## initially bare CoSi2(111), ending in a Si-Co-Si trilayer, after adsorbing 0.9 I per nm², reaction I(g) → I(surface), 1.10 nm² cell
rev-vdW-DF2//r²SCAN+rVV10 results
remark: not checked against measurements
coverage-averaged reaction energy, 0 → this coverage: -2.57 eV

## partially Cl-substituted Ge(111):H (one H per top Ge atom, 2.4 H nm⁻² exchanged for Cl), reaction H(surface) + 1/2 Cl2(g) → Cl(surface) + 1/2 H2(g), A = 1.25 nm² per surface cell
rev-vdW-DF2//r²SCAN+rVV10 results
remark: r2SCAN+rVV10 missed its lab check on metals
coverage-averaged reaction energy, 0 → this coverage: -1.62 eV

## reconstructed hydroxylated hexagonal La2O3(0001) (OH-terminated) with 5.0 OH/nm² replaced by Br, reaction OH(surface) + 1/2 Br2(g) → Br(surface) + 1/2 O2(g) + 1/2 H2(g), A = 1.20 nm² per surface cell
r²SCAN+rVV10 results
remark: not checked against measurements; a rebuilt layer, which a real surface needn't reach
coverage-averaged reaction energy, 0 → this coverage: 0.93 eV

## diamond(111), with one H on each top C atom, after adsorbing 2.3 H per nm², reaction 1/2 H2(g) → H(surface), 0.88 nm² cell
r²SCAN+rVV10 results
remark: this method missed its lab check on metals; a rebuilt layer, which a real surface needn't reach
coverage-averaged reaction energy, 0 → this coverage: 1.09 eV